Simulation summary

Formula; Symmetry; Case; Theory; Remark; Result
InAlO3; P63/mmc; -1% uniaxial strain along [0001]; PET-OMat-S (machine-learned potential); without LO-TO splitting; top zone-centre optical mode 764 cm⁻¹
ordered Mg2Sn0.5Ge0.5; No. 123; -; r2SCAN; -; mean atomic volume 23.6 Å^3/atom